DFT results

Task: estimate the PBE0-D3(BJ)//ωB97X-D3(BJ) result for the electron-induced heterolytic cleavage TaOBr → TaBr⁺ + O⁻ in the gas phase (remark: not checked against measurements; a ground state's spin is unsure).
Answer: thermodynamic threshold (T = 0 K) 13.81 eV

Task: estimate the B2GP-PLYP-D3(BJ)//ωB97X-D3(BJ) result for the gas-phase EI fragmentation WCl2(OH) + e⁻ → [WCl(OH)]⁺ + Cl + 2e⁻ (remark: not checked against measurements).
Answer: thermodynamic threshold (T = 0 K) 11.74 eV

Q: What does PBE0-D3(BJ)//ωB97X-D3(BJ) give for dissociative electron attachment to gas-phase AuO producing Au⁻ and O (remark: not checked against measurements; includes a large, rough spin-orbit shift)?
A: The thermodynamic threshold (T = 0 K) is 0.15 eV.

Task: estimate the ωB97M-V//ωB97X-D3(BJ) result for the gas-phase dissociative electron attachment e⁻ + TaOBr → TaO + Br⁻ (remark: not checked against measurements; a ground state's spin is unsure).
Answer: thermodynamic threshold (T = 0 K) 0.30 eV

Task: estimate the CCSD(T)//ωB97X-D3(BJ) result for the reaction GeO(OH)(g) + e⁻ → GeO(g) + OH⁻(g) (remark: not checked against measurements).
Answer: thermodynamic threshold (T = 0 K) -0.24 eV

Q: What does CCSD(T)//ωB97X-D3(BJ) give for the gas-phase dissociative ionization e⁻ + HMe-amd → CH3NHC(CH3)NCH2 + H⁺ + 2 e⁻ (parent molecule: N,N'-dimethylacetamidine)?
A: The thermodynamic threshold (T = 0 K) is 17.32 eV.

Task: estimate the B2GP-PLYP-D3(BJ)//ωB97X-D3(BJ) result for the gas-phase dissociative electron attachment e⁻ + Ru(dmbd)(CO)3 → Ru(dmbd)(CO)2⁻ + CO (dmbd: 2,3-dimethylbutadiene) (remark: not checked against measurements).
Answer: thermodynamic threshold (T = 0 K) 0.62 eV

Q: What does B2GP-PLYP-D3(BJ)//ωB97X-D3(BJ) give for the gas-phase dissociative ionization e⁻ + Hnacnac → nacnac + H⁺ + 2 e⁻ (parent molecule: N,N'-dimethyl-2,4-pentanediimine (enamine), nacnac: the neutral radical of the N,N'-dimethyl-2,4-pentanediiminato ligand) (remark: this method's mean absolute error is over its lab check's limit; spin-contaminated)?
A: The thermodynamic threshold (T = 0 K) is 17.54 eV.

Task: estimate the PBE0-D3(BJ)//ωB97X-D3(BJ) result for the gas-phase dissociative electron attachment e⁻ + SiMe2(NH2) → SiMe(NH2) + CH3⁻ (remark: not checked against measurements).
Answer: thermodynamic threshold (T = 0 K) 2.28 eV

Task: estimate the PBE0-D3(BJ)//ωB97X-D3(BJ) result for the gas-phase ion-pair formation e⁻ + WF6(NHMe2) → WF5(NHMe2)⁺ + F⁻ + e⁻ (remark: not checked against measurements).
Answer: thermodynamic threshold (T = 0 K) 8.42 eV

Task: estimate the r²SCAN-D4//ωB97X-D3(BJ) result for the gas-phase ion-pair formation e⁻ + SnF4 → SnF3⁺ + F⁻ + e⁻ (remark: not checked against measurements).
Answer: thermodynamic threshold (T = 0 K) 11.38 eV

Task: estimate the PBE0-D3(BJ)//ωB97X-D3(BJ) result for the gas-phase ion-pair formation e⁻ + ZnEt(OSiMe3) → ZnEt⁺ + OSiMe3⁻ + e⁻ (remark: not checked against measurements).
Answer: thermodynamic threshold (T = 0 K) 8.60 eV

Q: What does r²SCAN-D4//ωB97X-D3(BJ) give for the gas-phase dissociative electron attachment e⁻ + RuMeF → RuF + CH3⁻ (remark: not checked against measurements)?
A: The thermodynamic threshold (T = 0 K) is 2.68 eV.

Task: estimate the B2GP-PLYP-D3(BJ)//ωB97X-D3(BJ) result for the electron-induced heterolytic cleavage ZrCl3Br → ZrCl2Br⁺ + Cl⁻ in the gas phase (remark: not checked against measurements).
Answer: thermodynamic threshold (T = 0 K) 9.17 eV

Task: estimate the ωB97M-V//ωB97X-D3(BJ) result for gas-phase Mo(PH3)⁺ production via e⁻ + Mo(CO)(PH3) → Mo(PH3)⁺ + CO + 2e⁻ (remark: not checked against measurements; a ground state's spin is unsure; the neutral has a lower form).
Answer: thermodynamic threshold (T = 0 K) 6.66 eV

Task: estimate the ωB97M-V//ωB97X-D3(BJ) result for gas-phase WCl3⁺ production via e⁻ + WCl3(NH2) → WCl3⁺ + NH2 + 2e⁻ (remark: not checked against measurements; a ground state's spin is unsure).
Answer: thermodynamic threshold (T = 0 K) 11.90 eV

Task: estimate the ωB97M-V//ωB97X-D3(BJ) result for the gas-phase dissociative electron attachment e⁻ + HfCp(NMe2)2 → HfCp(NMe2) + NMe2⁻ (remark: not checked against measurements; spin-contaminated).
Answer: thermodynamic threshold (T = 0 K) 3.41 eV

Q: What does r²SCAN-D4//ωB97X-D3(BJ) give for dissociative electron attachment to gas-phase CHFCl2 yielding CFCl2⁻ + H (remark: not checked against measurements)?
A: The thermodynamic threshold (T = 0 K) is 1.94 eV.

Task: estimate the CCSD(T)//ωB97X-D3(BJ) result for the gas-phase dissociative electron attachment e⁻ + MoMe5 → MoMe4 + CH3⁻ (remark: not checked against measurements).
Answer: thermodynamic threshold (T = 0 K) 1.34 eV

Q: What does CCSD(T)//ωB97X-D3(BJ) give for the gas-phase dissociative ionization e⁻ + CF3CHO → CF3 + HCO⁺ + 2 e⁻ (parent molecule: trifluoroacetaldehyde)?
A: The thermodynamic threshold (T = 0 K) is 11.66 eV.

Task: estimate the B2GP-PLYP-D3(BJ)//ωB97X-D3(BJ) result for the gas-phase dissociative ionization e⁻ + BH3(PMe3) → BH2(PMe3) + H⁺ + 2 e⁻ (remark: not checked against measurements).
Answer: thermodynamic threshold (T = 0 K) 17.44 eV

Task: estimate the B2GP-PLYP-D3(BJ)//ωB97X-D3(BJ) result for the gas-phase reaction e + Ir(CO) → CO⁺ + Ir + 2e (remark: not checked against measurements).
Answer: thermodynamic threshold (T = 0 K) 16.95 eV

Q: What does r²SCAN-D4//ωB97X-D3(BJ) give for the gas-phase dissociative ionization e⁻ + SnCl4(SMe2) → SnCl4 + Me2S⁺ + 2 e⁻ (remark: not checked against measurements)?
A: The thermodynamic threshold (T = 0 K) is 8.94 eV.

Q: What does PBE0-D3(BJ)//ωB97X-D3(BJ) give for the electron-induced heterolytic cleavage CoCl(CO)3 → Co(CO)3⁺ + Cl⁻ in the gas phase (remark: not checked against measurements; a ground state's spin is unsure)?
A: The thermodynamic threshold (T = 0 K) is 7.16 eV.